Calculations on Cu-site Au in Pt-Cu compound Pt7Cu2 (P-31m) (1 in 6) with r2SCAN yield a substitution energy of 0.7 eV.
With optPBE-vdW, we obtain for Mg-site Cd in Mg-Y-Al compound Mg2Y3Al (P-3m1) (1 in 12) (remark: doubtful: it includes the strain energy of another functional's geometry) a substitution energy of -0.5 eV.
Calculations on Re substituting for Al in NiAs-type AlAs (P63/mmc) (1 in 36) with HSE06 (remark: doubtful) yield a substitution energy of 1.8 eV.
Calculations on Al-site Cu in cobalt aluminum silicide Co2AlSi2 (P-3m1) (1 in 6) with PBEsol yield a substitution energy of 1.3 eV.
Calculations on La-site Ca in lanthanum silver fluoride La2AgF8 (C2/m) (1 in 6) with PBEsol yield a substitution energy of 3.9 eV.
With PBEsol, we obtain for Hf substituting for Nb in NbPd2Al3 (P4/mmm) (1 in 4) a substitution energy of -0.3 eV.
With MACE-MPA-0 (machine-learned potential), we obtain for Se-site Sb (next to 1 Hf and 2 Ta) in titanium hafnium tantalum selenide TiHf2TaSe8 (C2/m) (1 in 24) (remark: doubtful: it includes the strain energy of another functional's geometry) a substitution energy of 1.9 eV.
Calculations on Li-site Pb in LiCa2NTe (P4/mmm) (1 in 6) with AM05 (remark: doubtful: it includes the strain energy of another functional's geometry) yield a substitution energy of 2.6 eV.
Calculations on Mn substituting for W (next to 3 Mo, 4 Ta and 7 W) in Ta2W4Mo (R-3m) (1 in 16) with HSE06 yield a substitution energy of 2.0 eV.
Calculations on Y-site Sr (site 1 of 2) in Y6PAs5 (C2/m) (1 in 18) with HSE06 yield a substitution energy of 2.0 eV.
Calculations on Ge-site Bi in monoclinic indium germanate (1 in 6) with r2SCAN+D3(BJ)-ATM yield a substitution energy of 4.1 eV.
Calculations on As substituting for P (next to 6 Hf and 3 Os) in HfOsP (P31m) (1 in 9) with MACE-MPA-0 (machine-learned potential) yield a substitution energy of 0.9 eV.
Calculations on Se-site Bi (site 7 of 7) in Hf3ZrSSe7 (P3m1) (1 in 21) with PET-OMat-S+D3(BJ) (machine-learned potential) yield a substitution energy of 2.7 eV.
With PBEsol, we obtain for Cu-site In in melilite-type Sr2CuSi2O7 (1 in 4) a substitution energy of -2.4 eV.
Calculations on Br-site I (site 2 of 2) in Cs2TaSBr5 (I4mm) (1 in 20) with PBEsol yield a substitution energy of 0.6 eV.
Calculations on Zn-site Ag in ordered Hg0.5Zn0.5Se (P-4m2) (1 in 8) with BEEF-vdW yield a substitution energy of 1.7 eV.
With SCAN, we obtain for Pt substituting for Ir in IrSn2 (Fm-3m) (1 in 8) (remark: doubtful: it includes the strain energy of another functional's geometry) a substitution energy of -0.8 eV.
Calculations on Cd-site Mn (site 4 of 7) in Cd7SSe2Te4 (Cm) (1 in 14) with HSE06 (remark: doubtful: it includes the strain energy of another functional's geometry) yield a substitution energy of -0.5 eV.
Calculations on Se-site Cl (next to 2 Sc and 4 Y) in yttrium scandium selenide YScSe2 (P4/mmm) (1 in 16) with r2SCAN+SOC (remark: doubtful: it includes the strain energy of another functional's geometry) yield a substitution energy of 1.2 eV.
With r2SCAN, we obtain for Sn-site As in Ba-Sr-Ga-Sn compound Ba2Sr3Ga5Sn (P-6m2) (1 in 4) (remark: doubtful) a substitution energy of -0.7 eV.
Calculations on Li substituting for Co in Heusler MnCo2Si (Fm-3m) (1 in 16) with PBEsol yield a substitution energy of 0.8 eV.
Calculations on Ge substituting for O (site 5 of 5) in β-V2O5 (P21/m) (1 in 20) with LDA (remark: doubtful: it includes the strain energy of another functional's geometry) yield a substitution energy of 4.1 eV.
Calculations on Al-site Hg (site 2 of 3) in In4Al3P3As4 (Cm) (1 in 9) with r2SCAN yield a substitution energy of 2.1 eV.
Calculations on Si-site Al in manganese iron silicide Mn2FeSi (I4/mmm) (1 in 8) with SOGGA (remark: doubtful: it includes the strain energy of another functional's geometry) yield a substitution energy of 1.1 eV.